| formula | symmetry | case | method | remark | result |
|---|---|---|---|---|---|
| alpha-quartz SiO2 | P3221 | Zr on Si's site, charge -1, spin 1/2, about C2 symmetry, nucleus: O with 1 Si at 1.58 Å and 1 Zr at 2.02 Å, 2.02 Å from the atom with the most spin, mean of 2 alike | DFT-HSE06 | a lower, rearranged state exists | ¹⁷O Fermi contact term -0.40 MHz; A$_{dip}$(¹⁷O) (A∥ = A$_{iso}$ + 2A_dip) -4.02 MHz; eQV_zz/h at the ¹⁷O nucleus -2.56 MHz; electric field gradient asymmetry parameter 0.27; Voronoi spin population of the atom 0.048 electrons; net p-electron spin within the atom's projector augmented-wave sphere 0.011 electrons |
| monoclinic HfO$_2$ | P2$_1$/c, #14 | interstitial boron atom, charge 0, spin 1/2, about C1 symmetry, nucleus: O with 1 B at 1.50 Å and 3 Hf at 2.11 to 2.35 Å, 1.5 Å from the atom with the most spin | r2SCAN on HSE06 geometries | this charge is never the stable one; in a test radical the isotropic part was over 25% off the all-electron value | ¹⁷O Fermi contact term -35.1 MHz; A$_{dip}$(¹⁷O) (A∥ = A$_{iso}$ + 2A_dip) -10.2 MHz |